DFT results

- Ga6P3Sb2As (C2), (100) surface, 6.1 Å film: DFT-PBE valence band maximum below the vacuum level 5.11 eV
- (110)-oriented chalcopyrite CdGeAs2 surface (I-42d), 4.3 Å thick film: DFT (r2SCAN) valence band maximum below the vacuum level 5.54 eV
- (110)-oriented beta-Li3Sb surface, 6.9 Å thick film: DFT-PBEsol valence band maximum below the vacuum level 4.14 eV; vs experiment: Li3Sb (α, Na3As type, P63/mmc): ionisation energy = 3.9 eV (photoemissive threshold)
- (010)-oriented ordered Mg0.2Cd0.4Zn0.4Te surface (Imm2), 6.7 Å thick film: DFT-PBEsol valence band maximum below the vacuum level 5.16 eV